According to r²SCAN, KMn4P3 in P4/mmm has a calculated minimum direct band gap of 0.52 eV.